Calculated properties

| Compound | System | Method | Remark | net areal density of W atoms added per cycle at 100 °C [atoms/nm²] | net areal density of W atoms added per cycle at 200 °C [atoms/nm²] | net areal density of W atoms added per cycle at 300 °C [atoms/nm²] | net areal density of W atoms added per cycle at 400 °C [atoms/nm²] |
|---|---|---|---|---|---|---|---|
| thermal ALD of tungsten on W(110) with W(CO)6 as the precursor, followed by HI and then H2 | doses: 10 Pa for 2 s then 100 Pa for 10 s then 100 Pa for 10 s, with 5 s purges | a mean-field microkinetic model on RPBE//rev-vdW-DF2 (worse than guessing on published processes) | this model missed its lab check; the model has no sink for the precursor's carbon, so any that stays limits growth; no growth of W; that may be false, as this functional puts deposition too far uphill | 0.00 | 0.00 | 0.00 | 0.00 |